Compound; Symmetry; Case; Theory; Theoretical band gap energy at the crystal face [eV]
CdIn2SiAs4; I-42m; (102) surface plane, top layer As, then CdIn2SiAs2; r2SCAN+rVV10; 0.66